crystal	symmetry	functional	bulk modulus [GPa]
BeGeAs2	I-42d	DFT-PBE	69
cubic NaLiTi₄O₈	F4̄3m	SevenNet-l3i5 (machine-learned potential)	127
MoW2O9	Cmmm	PET-MAD-S 1.6 (machine-learned potential)	167
trigonal Ga₆As₅N	P31m	MACE-MPA-0+D3(BJ) (machine-learned potential)	69
tetragonal LiAgO	I4/mmm	DFT (r2SCAN)	73
CuAu-ordered Ga2SbAs	P-4m2	PET-OMat-S (machine-learned potential)	52
monoclinic Pt₆LiPd₃	Pm	PET-OMat-S (machine-learned potential)	190
orthorhombic Sc₃InN₄	Cmmm	SevenNet-l3i5 (machine-learned potential)	182